Within rMS-RPBEl, RhPt2Zn [P4/mmm, #123] is found to have a calculated band gap of 0.00 eV.

Within r2SCAN50, Li2ZnGeTe4 [I-42m] is found to have a calculated band gap of 3.35 eV.